First-principles data

Within r2SCAN+rVV10, a random solid solution of AgInSe₀.₇₅S₁.₂₅ [I-42d, #122] is found to have a formation enthalpy of -0.53 eV/atom.